At the the study of doping limits (r2SCAN, against HSE06's band edges) level, ScSe$_{2}$ in C2/m, monoclinic shows a n-type doping limit below the conduction-band bottom of 0.05 eV.
At the r2SCAN+U level, Sc3FeNiLi3O8 in No. 5 shows a volume of 9.9 Å³/atom.
At the DFT-r2SCAN level, the (21$\bar{3}$0) face of Sc$_{4}$ZrNb$_{3}$Al$_{6}$ in P6mm, hexagonal shows a surface energy of 1.87 J/m2.
According to DFT-HSE06, Ba$_{3}$TiO$_{5}$ in P4/ncc, tetragonal has a magnetic moment of 0.00 μB/atom.
At the DFT (LDA) level, WFeAs$_{4}$ in P2$_{1}$/c, monoclinic shows a bulk modulus of 153 GPa.
At the DFT-r2SCAN level, the (114) face of TiGa$_{2}$Al$_{2}$ in I4/mmm, tetragonal (slab: large) shows an adsorption energy of F by r2SCAN of -1.70 eV.
According to DFT-r2SCAN, Cd(NH$_{3}$)F$_{2}$ in R3m, rhombohedral has a volume of 9.8 Å³/atom.
At the DFT-r2SCAN level, ScIn$_{3}$(PO$_{4}$)$_{4}$ in P$\bar{4}$m2, tetragonal shows a shear modulus of 72 GPa and a Young's modulus of 188 GPa.
According to r2SCAN+U, NbVO$_{4}$ in P2$_{1}$/c, monoclinic has a largest atomic moment of 1.46 μB and a magnetisation of 0.00 T.
According to DFT-r2SCAN, Na$_{3}$La$_{8}$CuNb$_{4}$O$_{24}$ in P$\bar{1}$, triclinic has a density of 6.05 g/cm³, an energy above competing phases of 26 meV/atom and a cohesive energy of 6.51 eV/atom.
At the DFT-r2SCAN level, Sr$_{2}$Pb$_{3}$O$_{8}$ in C2/m, monoclinic (element: O, face: (1 0 0)) shows an energy of a vacancy of O in a face of 1.92 eV.
According to r2SCAN+rVV10, Sr$_{6}$Nb$_{2}$O$_{11}$ in P1, triclinic has a volume of 15.8 Å³/atom.